| Compound | Symmetry | System | Functional | Remark | Result |
|---|---|---|---|---|---|
| SbSc$_{3}$Te$_{3}$ | Pm-3m, no. 221 | temperature: 300 | Boltzmann equation in r2SCAN+rVV10 | without scattering by electrons; metallic, and in good metals electrons carry most of the heat; the lattice part leaves out scattering by electrons, so may be too high | r²SCAN+rVV10 κ$_{l}$,avg at room temperature 8 W/m·K; lattice contribution to the thermal conductivity along the least conducting axis at room temperature, calculated by solving the BTE with the r²SCAN functional 8.00 W/m·K; ratio of maximum to minimum directional lattice thermal conductivity at room temperature from the Boltzmann transport equation with the r2SCAN functional 1.00 |
| Al$_{2}$Co$_{3}$Si | P-3m1, no. 164 | - | r²SCAN | - | largest local moment 0.66 μ_B; saturation magnetization 0.26 T; magnitude of the spin polarisation of the Fermi-level density of states 55 %; energy of the lowest non-ferromagnetic order relative to the ferromagnetic state 9 meV per magnetic atom |
| HfZr3N4 | R-3m | - | r2SCAN, from the Fermi surface | - | mean plasma energy ħω_p 7.91 eV |
| ordered Mg$_{0.4}$Cd$_{0.2}$Zn$_{0.4}$Se | I-4m2, no. 119 | - | r²SCAN | - | total magnetic moment per atom 0.00 μ_B/atom |
| As$_{3}$FMg$_{5}$O$_{12}$ | P6$_{3}$/m, no. 176 | - | r²SCAN | - | total magnetic moment per atom 0.00 μ_B/atom |
| ordered Mg$_{0.5}$Cd$_{0.5}$Se | P-4m2, no. 115 | - | r2SCAN+rVV10 | - | a-axis lattice thermal conductivity at room temperature (r2SCAN, phonon BTE) 7.21 W/m·K; κ$_{ph}$(300 K) parallel to b from the Peierls–Boltzmann equation at the r²SCAN level 7.21 W/m·K; lattice contribution to the c-axis thermal conductivity at room temperature from Boltzmann transport theory at the r2SCAN level 6.02 W/m·K; Λ$_{50}$ at room temperature (phonon BTE, r2SCAN) 72.2 nm; isotropic average of the lattice thermal conductivity tensor at room temperature without isotopic disorder (phonon Boltzmann equation, r2SCAN meta-GGA) 7.03 W/m·K; four-phonon scattering rate of heat-carrying phonons normalized to their total rate at room temperature (Boltzmann equation, r2SCAN functional) 21.3 % |
| Bi4Te | P-3m1 | (01-15) surface | r2SCAN+rVV10 | - | specific surface energy 0.46 J/m2 |
| Ba$_{6}$O$_{2}$Sn | C2/m, no. 12 | - | r2SCAN+rVV10 | the magnetic order is undecided | largest local moment 0.04 μ_B; saturation magnetization 0.05 T; magnitude of the spin polarisation of the Fermi-level density of states 1 % |
| BaGa$_{2}$Rh$_{3}$ | P6/mmm, no. 191 | - | r²SCAN | - | crystal density 8.85 g/cm³; formation energy ΔE$_{cp}$ relative to the most competing phases -46 meV/atom; E$_{coh}$ per atom 4.67 eV atom⁻¹; total DOS at the Fermi energy 0.39 per eV per atom |
| V4AlSiC2 | P-6m2 | - | r²SCAN | - | formation energy per atom -0.59 eV atom⁻¹ |
| Lu$_{3}$P$_{2}$Se | P-3m1, no. 164 | - | r²SCAN | - | G 67 GPa; modulus of elasticity in tension 162 GPa |
| Mg$_{3}$Se$_{2}$Te (22-1) | Cc, no. 9 | - | r²SCAN | - | specific surface energy 0.60 J/m2 |
| AlGa$_{2}$Mn$_{3}$ (110) | P4/mmm, no. 123 | - | r²SCAN | - | work function φ 4.48 eV |
| K$_{2}$O$_{8}$S$_{2}$Sr | C2, no. 5 | - | r²SCAN | - | ε$_{inf}$ 2.48; highest zone-centre vibrational frequency including the LO shift 1209 cm⁻¹ |
| MnCo5Ga2 | I4/mmm | - | r²SCAN | - | intermediate-to-maximum principal plasma frequency ratio 0.96; total solar absorptance of a smooth, flat surface 39 %; visible light transmission (VLT) at 10 nm film thickness 25 %; −ε′/ε″ (633 nm) 0.13; R at 633 nm 56 %; reflectance difference between polarizations at 633 nm 6 points |
| Tl2SnO3 | Pnma | - | a photodiode's simulation (drift-diffusion, with HSE06's gap and AMSET on r2SCAN's bands) | - | photodiode 3 dB bandwidth 2.56 GHz; bandwidth × quantum efficiency 2.56 GHz; saturation current density J$_{sat}$ 194.0 A/cm²; photodiode quantum efficiency (QE) at 193 nm 100 % |